Computed values

Task: estimate the RPA@PBEsol result for Al1 Co1 Fe1 (I4mm, No. 107) (remark: doubtful: it includes the strain energy of another functional's geometry).
Answer: heat of formation -0.23 eV atom⁻¹

Q: What does PBEsol give for Ga4PBi3 (P-43m)?
A: The heat of formation is 0.01 eV atom⁻¹.